Relaxed structures from a DFT study of the reaction O-Ta(NMe2)4* + H2O → O-Ta(NMe2)3(OH)* + HNMe2 (co-reactant's ligand exchange; following O-H* + Ta(NMe2)5 → O-Ta(NMe2)4* + HNMe2; the grafted Ta is bonded to one O and one OH of the surface) on hydroxylated monoclinic HfO2(-111), with 2.3 terminal OH and 2.3 bridging OH per nm²

They can include metastable forms and reference structures, such as a clean host or a free molecule. Learned potentials proposed many of the starting structures, and made any amorphous part.

A slab (C8H37Hf36N4O79Ta), relaxed in r2SCAN+rVV10 with the first 45 atoms held:
165
Lattice="11.8704 0 0 -4.9449 11.0328 0 0 0 27.5" pbc="T T F"
H 5.751 0.775 6.004
H 0.148 4.439 6
H 6.411 8.122 6.001
O 6.536 0.742 6.556
O 0.933 4.409 6.553
O 7.196 8.091 6.554
H 7.313 2.317 6.789
H 1.708 5.995 6.787
H -3.897 9.674 6.787
O 7.827 3.063 7.194
O 2.221 6.74 7.193
O -3.384 10.418 7.194
O 10.59 0.437 7.717
O 4.985 4.115 7.717
O -0.62 7.793 7.717
O 4.18 0.523 7.891
O -1.425 4.201 7.891
O 4.84 7.878 7.891
O 1.743 1.992 8.309
Hf 9.5 2.307 8.263
O 8.008 5.67 8.308
Hf 3.895 5.984 8.263
O 2.403 9.348 8.307
Hf -1.71 9.662 8.263
Hf 6.26 0.164 8.485
O 8.253 0.694 8.528
Hf 3.756 2.563 8.468
Hf 0.655 3.841 8.484
O 2.648 4.372 8.528
Hf -1.849 6.241 8.467
Hf 6.92 7.519 8.484
O -2.957 8.05 8.527
Hf 4.416 9.918 8.467
Hf 0.508 0.409 8.787
Hf 6.774 4.087 8.787
Hf 1.168 7.764 8.787
O 5.817 2.115 9.188
O 0.213 5.793 9.187
O 6.478 9.47 9.187
O -0.555 2.245 9.378
O 5.71 5.923 9.378
O 0.105 9.6 9.378
O 8.502 3.201 9.728
O 2.897 6.879 9.728
O -2.708 10.556 9.728
O 3.698 2.778 10.43
O -1.916 6.44 10.437
O 4.367 10.107 10.436
O 6.611 0.144 10.78
O 1.003 3.829 10.791
O 7.285 7.516 10.814
O 0.209 0.286 10.947
O 6.467 3.986 10.942
O 0.864 7.655 10.937
Hf 5.487 1.983 11.288
Hf -0.136 5.674 11.33
Hf 6.164 9.322 11.296
Hf -0.266 2.28 11.536
Hf 0.383 9.63 11.532
O 4.215 0.42 11.594
O -1.383 4.079 11.63
Hf 6 5.973 11.584
O 4.885 7.772 11.617
O 9.622 1.671 11.656
Hf 8.507 3.488 11.74
O 4.029 5.36 11.691
O -1.597 9.047 11.677
Hf -2.699 10.859 11.748
Hf 2.914 7.165 11.754
Hf 8.362 0.118 11.966
Hf 2.748 3.799 11.976
Hf -2.8 7.448 12.031
O 1.767 1.81 12.34
O 2.422 9.143 12.344
O 8.029 5.466 12.355
O 7.223 1.949 12.484
O 1.64 5.63 12.51
O -3.973 9.294 12.581
O 4.541 3.001 12.844
O -1.057 6.67 12.866
O 5.232 10.355 12.853
O -0.294 2.478 13.576
O 5.998 6.268 13.636
O 0.361 9.923 13.557
O 8.788 3.479 13.888
O 3.224 7.188 13.941
O -2.434 10.929 13.894
O 8.02 0.01 14.044
O 2.416 3.657 14.079
O -3.165 7.309 14.147
Hf 1.46 1.687 14.508
Hf 7.729 5.332 14.469
Hf 2.094 9.036 14.457
O -0.02 5.05 14.74
O 5.585 1.409 14.755
Hf 7.577 1.916 14.774
Hf 4.48 3.22 14.8
Hf 1.964 5.608 14.784
Hf -3.624 9.272 14.76
Hf 5.152 10.586 14.802
O 6.269 8.745 14.886
Hf -1.269 3.455 15.02
O 6.499 3.757 14.989
Hf -1.129 6.871 15.017
O 0.908 7.455 14.958
Hf -0.63 10.849 15.015
O 0.266 0.071 15.084
Hf 4.972 7.183 15.166
O 9.65 1.552 15.43
O 4.05 5.239 15.444
O -1.624 9.052 15.399
O 3.874 9.076 15.445
O 9.481 5.222 15.549
O 3.249 1.68 15.587
O 0.398 2.71 16.107
O 1.052 10.066 16.09
O 6.751 6.2 16.173
H 0.915 3.48 16.477
H 1.569 10.818 16.475
O 7.311 1.364 16.743
O 1.711 4.964 16.722
O 8.101 8.364 16.824
O -0.973 6.935 17.047
H 2.563 4.826 17.143
H -2.846 8.381 17.128
H 8.16 1.283 17.188
H 8.091 3.9 17.329
H 5.996 4.097 17.278
H 6.095 9.819 17.327
H -0.27 7.497 17.383
H -2.399 5.91 17.529
H 4.314 9.904 17.513
N 5.122 7.947 17.557
H 3.009 8.018 17.553
C 5.225 9.387 17.83
H 3.703 6.426 17.928
Ta 6.929 6.914 17.937
H 9.676 3.665 18.108
C 3.824 7.498 18.073
H 4.459 4.103 18.169
C 8.697 4.157 18.193
C 5.551 4.196 18.265
N 8.864 5.614 18.308
H -3.857 9.91 18.49
H 5.892 3.36 18.887
N 5.887 5.482 18.869
H 5.355 9.563 18.905
H 8.199 3.776 19.085
H 3.716 7.719 19.143
H -1.222 5.378 19.408
C -2.181 5.894 19.498
N 7.526 8.112 19.486
C -3.783 9.455 19.472
H -1.995 6.962 19.568
H -2.724 9.44 19.771
H 4.158 5.291 20.046
C 5.209 5.586 20.153
H -4.308 10.096 20.194
H 9.176 5.547 20.395
H 5.229 6.602 20.541
H 5.66 4.917 20.898
C 7.519 7.66 20.872
H 7.302 6.599 20.96
H -3.372 7.832 21.337
H 6.779 8.215 21.467

A slab (C8H37Hf36N4O79Ta), relaxed in r2SCAN+rVV10 with the first 45 atoms held:
165
Lattice="11.8704 0 0 -4.9449 11.0328 0 0 0 27.5" pbc="T T F"
H 5.751 0.775 6.004
H 0.148 4.439 6
H 6.411 8.122 6.001
O 6.536 0.742 6.556
O 0.933 4.409 6.553
O 7.196 8.091 6.554
H 7.313 2.317 6.789
H 1.708 5.995 6.787
H -3.897 9.674 6.787
O 7.827 3.063 7.194
O 2.221 6.74 7.193
O -3.384 10.418 7.194
O 10.59 0.437 7.717
O 4.985 4.115 7.717
O -0.62 7.793 7.717
O 4.18 0.523 7.891
O -1.425 4.201 7.891
O 4.84 7.878 7.891
O 1.743 1.992 8.309
Hf 9.5 2.307 8.263
O 8.008 5.67 8.308
Hf 3.895 5.984 8.263
O 2.403 9.348 8.307
Hf -1.71 9.662 8.263
Hf 6.26 0.164 8.485
O 8.253 0.694 8.528
Hf 3.756 2.563 8.468
Hf 0.655 3.841 8.484
O 2.648 4.372 8.528
Hf -1.849 6.241 8.467
Hf 6.92 7.519 8.484
O -2.957 8.05 8.527
Hf 4.416 9.918 8.467
Hf 0.508 0.409 8.787
Hf 6.774 4.087 8.787
Hf 1.168 7.764 8.787
O 5.817 2.116 9.188
O 0.213 5.793 9.187
O 6.478 9.47 9.187
O -0.556 2.245 9.378
O 5.71 5.923 9.378
O 0.104 9.6 9.378
O 8.502 3.201 9.728
O 2.897 6.879 9.728
O -2.708 10.556 9.728
O 3.696 2.776 10.433
O -1.909 6.436 10.434
O 4.364 10.11 10.435
O 6.61 0.144 10.778
O 1.006 3.827 10.793
O 7.279 7.515 10.806
O 0.211 0.292 10.941
O 6.464 3.984 10.944
O 0.864 7.653 10.939
Hf 5.487 1.982 11.291
Hf -0.124 5.664 11.315
Hf 6.158 9.328 11.296
Hf -0.268 2.277 11.539
Hf 0.386 9.63 11.532
O 4.217 0.417 11.595
O -1.38 4.083 11.634
Hf 5.996 5.97 11.596
O 4.886 7.771 11.617
O 9.622 1.676 11.653
Hf 8.504 3.49 11.741
O 4.027 5.356 11.693
O -1.594 9.042 11.672
Hf -2.697 10.855 11.748
Hf 2.919 7.168 11.757
Hf 8.361 0.124 11.966
Hf 2.753 3.792 11.984
Hf -2.824 7.459 12
O 8.034 5.47 12.342
O 2.425 9.145 12.341
O 1.773 1.799 12.352
O 7.222 1.948 12.481
O 1.644 5.63 12.511
O -3.977 9.305 12.556
O 5.23 10.366 12.849
O 4.536 2.995 12.853
O -1.054 6.674 12.851
O -0.289 2.475 13.575
O 5.992 6.25 13.643
O 0.359 9.92 13.557
O 8.783 3.476 13.887
O 3.235 7.19 13.948
O -2.421 10.896 13.909
O 8.02 0.011 14.042
O 2.413 3.654 14.093
O -3.166 7.331 14.096
Hf 1.466 1.673 14.51
Hf 7.718 5.337 14.468
Hf 2.109 9.039 14.457
O -0.003 5.048 14.707
O 5.581 1.398 14.763
Hf 7.578 1.915 14.784
Hf 4.476 3.216 14.815
Hf 1.988 5.62 14.763
Hf -3.623 9.263 14.767
Hf 5.153 10.591 14.802
Hf -1.121 6.888 14.892
O 0.902 7.457 14.905
O 6.271 8.745 14.85
Hf -1.273 3.469 14.998
O 6.494 3.751 14.978
Hf -0.614 10.832 15.03
O 0.269 0.072 15.078
Hf 4.995 7.196 15.22
O 9.657 1.56 15.416
O -1.596 8.984 15.422
O 3.884 9.08 15.443
O 4.013 5.225 15.464
O -2.357 5.273 15.47
O 3.247 1.665 15.59
O 0.399 2.717 16.105
O 1.073 10.062 16.082
O 6.811 6.215 16.16
H 0.895 3.471 16.496
H 1.589 10.807 16.481
O 7.317 1.363 16.741
O 1.547 5.2 16.77
O -3.775 8.429 16.793
O -0.688 6.702 17.069
H 8.148 1.305 17.221
H 0.11 6.122 17.177
H -2.9 8.584 17.173
H 6.148 4.059 17.263
H 8.26 4.077 17.344
H 2.315 5.206 17.349
H 6 9.78 17.31
H -1.5 6.288 17.481
N 5.154 7.848 17.499
H 3.03 7.766 17.571
H 4.226 9.76 17.568
C 5.174 9.277 17.825
H 9.92 3.966 17.965
H 3.875 6.238 17.95
Ta 7.116 6.824 17.969
H 4.589 4.046 18.108
C 3.908 7.321 18.065
C 5.68 4.144 18.24
C 8.905 4.352 18.177
N 8.923 5.79 18.402
H -4.035 10.013 18.443
H 6.009 3.296 18.853
N 5.999 5.416 18.878
H 5.338 9.42 18.9
H 8.541 3.814 19.066
H 3.814 7.552 19.134
N 7.53 8.174 19.429
C -3.955 9.573 19.432
H -1.12 5.59 19.45
C -2.115 6.04 19.577
H -1.979 7.108 19.734
H -2.918 9.685 19.784
H 4.265 5.171 20.044
H 7.284 10.153 20.118
C 5.313 5.482 20.156
H 9.329 5.596 20.488
H 5.311 6.488 20.568
C 7.514 7.709 20.812
H 5.771 4.806 20.892
H 7.413 6.628 20.88
H -3.422 7.981 21.319
H 6.69 8.171 21.374

A slab (C8H35Hf36N4O78Ta), relaxed in r2SCAN+rVV10 with the first 45 atoms held:
162
Lattice="11.8704 0 0 -4.9449 11.0328 0 0 0 27.5" pbc="T T F"
H 5.751 0.775 6.004
H 0.148 4.439 6
H 6.411 8.122 6.001
O 6.536 0.742 6.556
O 0.933 4.409 6.553
O 7.196 8.091 6.554
H 7.313 2.317 6.789
H 1.708 5.995 6.787
H -3.897 9.674 6.787
O 7.827 3.063 7.194
O 2.221 6.74 7.193
O -3.384 10.418 7.194
O 10.59 0.437 7.717
O 4.985 4.115 7.717
O -0.62 7.793 7.717
O 4.18 0.523 7.891
O -1.425 4.201 7.891
O 4.84 7.878 7.891
O 1.743 1.992 8.309
Hf 9.5 2.307 8.263
O 8.008 5.67 8.308
Hf 3.895 5.984 8.263
O 2.403 9.348 8.307
Hf -1.71 9.662 8.263
Hf 6.26 0.164 8.485
O 8.253 0.694 8.528
Hf 3.756 2.563 8.468
Hf 0.655 3.841 8.484
O 2.648 4.372 8.528
Hf -1.849 6.241 8.467
Hf 6.92 7.519 8.484
O -2.957 8.05 8.527
Hf 4.416 9.918 8.467
Hf 0.508 0.409 8.787
Hf 6.774 4.087 8.787
Hf 1.168 7.764 8.787
O 5.817 2.116 9.188
O 0.213 5.793 9.187
O 6.478 9.47 9.187
O -0.556 2.245 9.378
O 5.71 5.923 9.378
O 0.104 9.6 9.378
O 8.502 3.201 9.728
O 2.897 6.879 9.728
O -2.708 10.556 9.728
O 3.694 2.768 10.434
O -1.903 6.438 10.433
O 4.359 10.112 10.434
O 6.609 0.142 10.782
O 1.009 3.824 10.788
O 7.272 7.514 10.797
O 0.209 0.296 10.938
O 6.466 3.982 10.945
O 0.864 7.651 10.937
Hf 5.489 1.981 11.292
Hf -0.108 5.653 11.296
Hf 6.149 9.331 11.294
Hf -0.27 2.275 11.543
Hf 0.387 9.627 11.537
O 4.222 0.413 11.612
O -1.376 4.09 11.629
Hf 5.993 5.965 11.598
O 4.884 7.77 11.62
O 9.623 1.679 11.659
Hf 8.507 3.495 11.745
O 4.024 5.355 11.692
O -1.595 9.039 11.666
Hf -2.697 10.856 11.747
Hf 2.917 7.164 11.764
Hf 8.359 0.123 11.972
Hf 2.754 3.792 11.988
Hf -2.845 7.468 11.976
O 8.044 5.475 12.335
O 1.771 1.794 12.357
O 2.423 9.14 12.351
O 7.228 1.95 12.484
O 1.636 5.627 12.509
O -3.98 9.31 12.534
O 4.541 2.996 12.847
O -1.041 6.693 12.839
O 5.224 10.371 12.842
O -0.286 2.501 13.577
O 5.998 6.243 13.629
O 0.351 9.876 13.57
O 8.794 3.489 13.899
O -2.415 10.876 13.914
O 8.015 0.001 14.047
O 3.215 7.187 13.964
O 2.421 3.651 14.088
O -3.163 7.343 14.068
Hf 1.464 1.675 14.518
Hf 7.716 5.347 14.476
Hf 2.111 9.022 14.479
O 0.005 5.06 14.726
O 5.585 1.382 14.751
Hf 7.583 1.915 14.784
Hf 4.483 3.209 14.81
Hf 2.002 5.601 14.808
Hf -1.107 6.875 14.803
O 6.266 8.75 14.812
Hf -3.625 9.265 14.756
Hf 5.148 10.586 14.798
Hf -1.266 3.469 15.018
O 6.502 3.744 14.97
O 0.896 7.443 15.018
Hf -0.609 10.82 15.035
O 0.261 0.076 15.053
Hf 5.011 7.194 15.233
O 9.657 1.559 15.412
O 4.056 5.215 15.443
O -1.585 8.944 15.444
O -2.324 5.313 15.467
O 3.886 9.078 15.46
O 3.252 1.654 15.585
O 0.409 2.712 16.099
O 6.809 6.257 16.113
O 1.072 10.063 16.096
H 0.92 3.472 16.488
H 1.589 10.814 16.484
O 7.316 1.357 16.738
O 1.666 5.008 16.742
O -3.835 8.557 16.784
H 8.146 1.289 17.22
H 6.165 4.117 17.196
H -2.998 8.788 17.205
H 2.462 4.95 17.275
H 5.866 9.802 17.332
H -0.865 6.422 17.442
N 5.179 7.809 17.508
H 4.113 9.645 17.649
H -1.709 4.258 17.741
H 3.075 7.588 17.752
H 8.415 3.997 17.931
Ta 7.217 6.865 17.942
C 5.101 9.227 17.867
H 4.028 6.099 17.973
C 4.017 7.174 18.146
C 5.856 4.14 18.239
N 9.05 6.002 18.163
H 4.762 4.016 18.289
C 9.263 4.577 18.298
C -1.559 6.692 18.265
H -1.677 7.776 18.274
H -4.396 10.083 18.63
H 6.3 3.275 18.747
N 6.266 5.383 18.874
H 5.292 9.362 18.938
H -1.014 6.41 19.179
H 4.008 7.343 19.232
H 9.445 4.292 19.347
N 7.655 8.153 19.459
C -4.07 9.592 19.541
H -3.016 9.862 19.716
H 4.764 5.151 20.323
C 5.834 5.388 20.261
H 7.228 10.01 20.382
H 8.259 6.475 20.607
H 5.986 6.362 20.722
C 8.238 7.563 20.66
H 6.371 4.63 20.848
H -2.6 7.912 20.798
H 7.672 7.852 21.556

A slab (C6H30Hf36N3O79Ta), relaxed in r2SCAN+rVV10 with the first 45 atoms held:
155
Lattice="11.8704 0 0 -4.9449 11.0328 0 0 0 27.5" pbc="T T F"
H 5.751 0.775 6.004
H 0.148 4.439 6
H 6.411 8.122 6.001
O 6.536 0.742 6.556
O 0.933 4.409 6.553
O 7.196 8.091 6.554
H 7.313 2.317 6.789
H 1.708 5.995 6.787
H -3.897 9.674 6.787
O 7.827 3.063 7.194
O 2.221 6.74 7.193
O -3.384 10.418 7.194
O 10.59 0.437 7.717
O 4.985 4.115 7.717
O -0.62 7.793 7.717
O 4.18 0.523 7.891
O -1.425 4.201 7.891
O 4.84 7.878 7.891
O 1.743 1.992 8.309
Hf 9.5 2.307 8.263
O 8.008 5.67 8.308
Hf 3.895 5.984 8.263
O 2.403 9.348 8.307
Hf -1.71 9.662 8.263
Hf 6.26 0.164 8.485
O 8.253 0.694 8.528
Hf 3.756 2.563 8.468
Hf 0.655 3.841 8.484
O 2.648 4.372 8.528
Hf -1.849 6.241 8.467
Hf 6.92 7.519 8.484
O -2.957 8.05 8.527
Hf 4.416 9.918 8.467
Hf 0.508 0.409 8.787
Hf 6.774 4.087 8.787
Hf 1.168 7.764 8.787
O 5.817 2.115 9.188
O 0.213 5.793 9.187
O 6.478 9.47 9.187
O -0.555 2.245 9.378
O 5.71 5.923 9.378
O 0.105 9.6 9.378
O 8.502 3.201 9.728
O 2.897 6.879 9.728
O -2.708 10.556 9.728
O 3.694 2.766 10.433
O -1.9 6.441 10.433
O 4.355 10.112 10.434
O 6.608 0.143 10.784
O 1.01 3.827 10.79
O 7.271 7.511 10.793
O 0.205 0.295 10.937
O 6.466 3.979 10.943
O 0.866 7.654 10.937
Hf 5.49 1.978 11.291
Hf -0.108 5.654 11.296
Hf 6.147 9.331 11.294
Hf -0.269 2.274 11.544
Hf 0.388 9.628 11.546
O 4.223 0.41 11.618
O -1.375 4.089 11.625
Hf 5.997 5.959 11.586
O 4.885 7.769 11.625
O 9.624 1.679 11.664
Hf 8.509 3.496 11.747
O 4.022 5.359 11.693
O -1.593 9.036 11.673
Hf -2.698 10.852 11.747
Hf 2.915 7.174 11.759
Hf 8.357 0.123 11.976
Hf 2.755 3.794 11.988
Hf -2.848 7.464 11.978
O 8.051 5.473 12.333
O 1.766 1.788 12.353
O 2.422 9.147 12.36
O 7.231 1.954 12.491
O 1.64 5.637 12.511
O -3.982 9.307 12.525
O 4.54 2.993 12.84
O -1.044 6.687 12.842
O 5.212 10.367 12.842
O -0.289 2.506 13.579
O 6.009 6.22 13.611
O 0.358 9.874 13.582
O 8.801 3.504 13.911
O -2.419 10.871 13.917
O 3.214 7.226 13.969
O 8.018 0.002 14.058
O 2.401 3.639 14.079
O -3.164 7.338 14.07
Hf 1.466 1.675 14.512
Hf 7.725 5.347 14.494
Hf 2.121 9.042 14.509
O 5.589 1.371 14.743
O 0.001 5.063 14.734
Hf 7.579 1.924 14.799
Hf 4.486 3.198 14.799
Hf 1.998 5.603 14.799
Hf -1.107 6.879 14.804
O 6.245 8.755 14.784
Hf -3.64 9.27 14.756
Hf 5.142 10.59 14.802
O 0.246 0.085 15.036
Hf -1.262 3.469 15.025
O 6.502 3.743 14.987
O 0.896 7.45 15.012
Hf -0.613 10.816 15.04
Hf 4.996 7.169 15.163
O 4.052 5.196 15.345
O 9.654 1.57 15.426
O -1.587 8.931 15.445
O -2.323 5.324 15.534
O 3.253 1.649 15.58
O 3.888 9.114 15.565
O 0.413 2.716 16.105
O 6.818 6.296 16.085
O 1.059 10.067 16.113
H 0.932 3.465 16.497
H 1.577 10.819 16.503
O 7.303 1.354 16.747
O 1.71 5.049 16.741
O -3.877 8.659 16.77
H 8.126 1.288 17.239
H -3.005 8.778 17.167
H 2.508 5.023 17.277
O 5.006 7.36 17.274
H 5.036 4.853 17.374
H 4.467 8.066 17.641
H 6.234 9.933 17.776
Ta 7.051 6.978 17.918
H -1.337 5.428 17.971
H 5.84 3.444 18.109
H 8.982 4.593 18.16
C 5.431 4.447 18.302
H -1.228 7.885 18.431
C -2.252 5.375 18.575
N -2.951 6.65 18.592
C 6.106 9.751 18.844
N 6.463 5.32 18.851
H 4.603 4.34 19.017
C -2.071 7.684 19.112
H 5.034 9.818 19.094
N 6.665 8.467 19.208
H -2.622 8.612 19.275
H 6.61 10.566 19.38
H -1.95 5.083 19.591
H 7.272 3.737 19.981
C 6.939 4.776 20.108
H -1.633 7.377 20.072
H 7.771 5.359 20.497
C 6.636 8.271 20.645
H 6.136 4.771 20.857
H 7.15 7.352 20.923
H 5.608 8.214 21.03
H 7.133 9.107 21.158

A slab (C6H30Hf36N3O79Ta), relaxed in r2SCAN+rVV10 with the first 45 atoms held:
155
Lattice="11.8704 0 0 -4.9449 11.0328 0 0 0 27.5" pbc="T T F"
H 5.751 0.775 6.004
H 0.148 4.439 6
H 6.411 8.122 6.001
O 6.536 0.742 6.556
O 0.933 4.409 6.553
O 7.196 8.091 6.554
H 7.313 2.317 6.789
H 1.708 5.995 6.787
H -3.897 9.674 6.787
O 7.827 3.063 7.194
O 2.221 6.74 7.193
O -3.384 10.418 7.194
O 10.59 0.437 7.717
O 4.985 4.115 7.717
O -0.62 7.793 7.717
O 4.18 0.523 7.891
O -1.425 4.201 7.891
O 4.84 7.878 7.891
O 1.743 1.992 8.309
Hf 9.5 2.307 8.263
O 8.008 5.67 8.308
Hf 3.895 5.984 8.263
O 2.403 9.348 8.307
Hf -1.71 9.662 8.263
Hf 6.26 0.164 8.485
O 8.253 0.694 8.528
Hf 3.756 2.563 8.468
Hf 0.655 3.841 8.484
O 2.648 4.372 8.528
Hf -1.849 6.241 8.467
Hf 6.92 7.519 8.484
O -2.957 8.05 8.527
Hf 4.416 9.918 8.467
Hf 0.508 0.409 8.787
Hf 6.774 4.087 8.787
Hf 1.168 7.764 8.787
O 5.817 2.115 9.188
O 0.213 5.793 9.187
O 6.478 9.47 9.187
O -0.555 2.245 9.378
O 5.71 5.923 9.378
O 0.105 9.6 9.378
O 8.502 3.201 9.728
O 2.897 6.879 9.728
O -2.708 10.556 9.728
O 3.693 2.765 10.433
O -1.9 6.444 10.436
O 4.355 10.105 10.433
O 6.606 0.142 10.78
O 1.008 3.829 10.791
O 7.274 7.512 10.799
O 0.207 0.294 10.936
O 6.466 3.979 10.943
O 0.865 7.652 10.939
Hf 5.489 1.979 11.291
Hf -0.109 5.656 11.299
Hf 6.148 9.33 11.296
Hf -0.27 2.275 11.544
Hf 0.389 9.626 11.543
O 4.222 0.411 11.621
O -1.373 4.089 11.63
Hf 5.997 5.958 11.589
O 4.887 7.768 11.63
O 9.622 1.681 11.653
Hf 8.509 3.494 11.745
O 4.021 5.359 11.689
O -1.592 9.035 11.677
Hf -2.697 10.855 11.744
Hf 2.916 7.172 11.761
Hf 8.357 0.125 11.969
Hf 2.753 3.795 11.987
Hf -2.846 7.462 11.987
O 8.055 5.471 12.333
O 1.766 1.792 12.352
O 2.425 9.144 12.357
O 7.229 1.951 12.487
O 1.641 5.638 12.513
O -3.975 9.309 12.533
O 4.539 2.997 12.84
O 5.22 10.388 12.829
O -1.051 6.681 12.851
O -0.293 2.489 13.582
O 6.002 6.193 13.613
O 0.366 9.879 13.575
O 8.8 3.491 13.904
O -2.439 10.883 13.915
O 3.218 7.226 13.976
O 3.074 11.031 14.048
O 2.402 3.639 14.082
O -3.181 7.325 14.091
Hf 1.462 1.677 14.514
Hf 7.726 5.332 14.488
Hf 2.121 9.04 14.507
O 5.584 1.37 14.736
O 0.005 5.055 14.735
O 6.234 8.744 14.706
Hf -3.636 9.272 14.75
Hf 7.578 1.915 14.793
Hf 4.482 3.199 14.799
Hf 2 5.604 14.805
Hf -1.112 6.871 14.817
Hf 5.143 10.585 14.788
Hf -1.265 3.464 15.028
O 6.502 3.734 14.986
O 0.894 7.449 15.008
Hf -0.617 10.816 15.027
O 0.252 0.07 15.085
Hf 5.011 7.169 15.169
O 9.653 1.563 15.425
O 4.054 5.196 15.371
O -1.606 8.931 15.376
O -2.322 5.297 15.529
O 3.251 1.649 15.58
O 3.888 9.128 15.566
O 0.412 2.714 16.11
O 6.828 6.292 16.084
O 1.043 10.062 16.109
H 0.929 3.466 16.499
H 1.562 10.812 16.501
O 7.3 1.329 16.736
O 1.708 5.043 16.745
O 7.874 8.792 16.856
H 8.123 1.264 17.227
H 5.647 4.462 17.189
H 2.516 5.01 17.266
O 5.1 7.51 17.262
H -4.194 9.577 17.377
H -0.885 6.861 17.451
H 4.586 8.275 17.535
H -1.863 8.337 17.67
Ta 7.129 7.015 17.899
H -1.591 4.844 18.08
C -1.634 7.367 18.096
C 5.764 4.292 18.257
N -2.816 6.545 18.257
H 6.324 3.358 18.4
H 4.77 4.156 18.709
C 9.489 5.237 18.735
H 8.666 4.527 18.751
N 6.44 5.424 18.866
H -1.11 7.496 19.055
N 6.767 8.276 19.444
H -3.107 8.923 19.614
H -1.951 5.309 19.744
H 4.737 7.811 19.706
H 5.087 9.557 19.713
H -4.312 10.213 19.804
C 5.465 8.564 20.008
C -4.096 9.151 20.01
C 6.518 5.251 20.306
H 7.052 4.324 20.557
H 5.514 5.175 20.744
H 7.041 6.087 20.766
H 5.514 8.561 21.105
H -4.053 9.047 21.104

A slab (C6H30Hf36N3O79Ta), relaxed in r2SCAN+rVV10 with the first 45 atoms held:
155
Lattice="11.8704 0 0 -4.9449 11.0328 0 0 0 27.5" pbc="T T F"
H 5.751 0.775 6.004
H 0.148 4.439 6
H 6.411 8.122 6.001
O 6.536 0.742 6.556
O 0.933 4.409 6.553
O 7.196 8.091 6.554
H 7.313 2.317 6.789
H 1.708 5.995 6.787
H -3.897 9.674 6.787
O 7.827 3.063 7.194
O 2.221 6.74 7.193
O -3.384 10.418 7.194
O 10.59 0.437 7.717
O 4.985 4.115 7.717
O -0.62 7.793 7.717
O 4.18 0.523 7.891
O -1.425 4.201 7.891
O 4.84 7.878 7.891
O 1.743 1.992 8.309
Hf 9.5 2.307 8.263
O 8.008 5.67 8.308
Hf 3.895 5.984 8.263
O 2.403 9.348 8.307
Hf -1.71 9.662 8.263
Hf 6.26 0.164 8.485
O 8.253 0.694 8.528
Hf 3.756 2.563 8.468
Hf 0.655 3.841 8.484
O 2.648 4.372 8.528
Hf -1.849 6.241 8.467
Hf 6.92 7.519 8.484
O -2.957 8.05 8.527
Hf 4.416 9.918 8.467
Hf 0.508 0.409 8.787
Hf 6.774 4.087 8.787
Hf 1.168 7.764 8.787
O 5.817 2.115 9.188
O 0.213 5.793 9.187
O 6.478 9.47 9.187
O -0.555 2.245 9.378
O 5.71 5.923 9.378
O 0.105 9.6 9.378
O 8.502 3.201 9.728
O 2.897 6.879 9.728
O -2.708 10.556 9.728
O 3.693 2.766 10.433
O -1.899 6.444 10.436
O 4.355 10.106 10.433
O 6.607 0.142 10.781
O 1.009 3.829 10.79
O 7.274 7.512 10.799
O 0.207 0.294 10.937
O 6.466 3.98 10.943
O 0.865 7.652 10.938
Hf 5.488 1.98 11.292
Hf -0.109 5.655 11.299
Hf 6.148 9.33 11.296
Hf -0.269 2.275 11.543
Hf 0.389 9.626 11.543
O 4.222 0.412 11.62
O -1.374 4.089 11.627
Hf 5.997 5.958 11.587
O 4.886 7.769 11.631
O 9.623 1.68 11.655
Hf 8.509 3.495 11.745
O 4.02 5.359 11.688
O -1.592 9.035 11.675
Hf -2.697 10.854 11.746
Hf 2.915 7.172 11.76
Hf 8.357 0.124 11.969
Hf 2.754 3.795 11.988
Hf -2.845 7.463 11.986
O 8.053 5.474 12.334
O 1.767 1.793 12.351
O 2.424 9.144 12.358
O 7.229 1.952 12.486
O 1.639 5.637 12.514
O -3.977 9.306 12.534
O 4.54 3 12.841
O 5.218 10.382 12.832
O -1.047 6.68 12.853
O -0.291 2.495 13.579
O 5.998 6.193 13.612
O 0.362 9.876 13.576
O 8.801 3.493 13.901
O -2.435 10.881 13.913
O 3.212 7.221 13.976
O 3.074 11.031 14.047
O 2.403 3.642 14.082
O -3.168 7.329 14.086
Hf 1.464 1.677 14.512
Hf 7.724 5.34 14.488
Hf 2.118 9.041 14.507
O 5.586 1.374 14.735
O 0 5.059 14.739
O 6.235 8.746 14.728
Hf 7.578 1.917 14.787
Hf 4.486 3.205 14.804
Hf 1.997 5.603 14.807
Hf -1.111 6.866 14.819
Hf -3.643 9.27 14.756
Hf 5.144 10.585 14.792
Hf -1.268 3.46 15.026
O 6.506 3.738 14.988
O 0.889 7.45 15.016
Hf -0.617 10.82 15.027
O 0.251 0.076 15.063
Hf 5.002 7.166 15.169
O 9.652 1.565 15.425
O 4.052 5.193 15.38
O -1.607 8.949 15.408
O -2.329 5.293 15.538
O 3.252 1.651 15.58
O 3.885 9.126 15.562
O 0.411 2.713 16.107
O 6.838 6.323 16.069
O 1.047 10.067 16.107
H 0.928 3.464 16.498
H 1.567 10.82 16.495
O 7.3 1.33 16.732
O 1.704 5.044 16.748
O 7.884 8.687 16.824
H 8.124 1.263 17.223
H 2.518 5.011 17.26
O 5.036 7.463 17.26
H -1.875 7.796 17.296
H -3.525 9.239 17.464
H 7.193 4.017 17.583
H -1.022 6.253 17.635
H 4.486 8.187 17.569
H 5.464 3.738 17.805
Ta 7.049 6.962 17.923
C -1.712 7.015 18.037
H 5.71 9.777 18.147
C 6.385 4.068 18.311
N 8.909 6.407 18.471
N 6.234 5.408 18.843
H -2.033 4.566 18.927
H -1.183 7.474 18.885
H 6.595 3.342 19.108
C 5.943 9.582 19.196
N 6.671 8.341 19.339
H 4.217 5.191 19.391
C 9.243 5.352 19.417
H 6.538 10.433 19.558
H 8.347 4.905 19.839
C 5.185 5.466 19.837
H 5.004 9.58 19.769
H -2.012 5.748 20.237
H 5.094 6.473 20.241
H 5.378 4.765 20.66
C 7.234 8.216 20.672
H 7.726 7.252 20.799
H -3.899 9.007 20.875
H 6.449 8.298 21.438
